First-principles data

Compound	Case	Functional	Remark	Intensity-weighted harmonic frequency ΣI_iω_i/ΣI_i [cm⁻¹]
α-cristobalite SiO2(101) with a single-silanol density of 4.9 nm⁻²	band of the rock of CH3 bonded to Si (mixed with the antisymmetric Si-C stretch of CH3 bonded to Si; the 2nd highest in wavenumber of 3 such; 2 modes per cell) at the reacting site before the step O-SiMe3* + ZrCp(NMe2)3 → O-Zr(C5H5)(NMe2)2* + SiMe3(NMe2) (earlier: SiMe3(NMe2) binds at O-H and loses NMe2 as HNMe2), 1.6 nm² surface cell	PBEsol	such values missed their lab check in r2SCAN+rVV10	739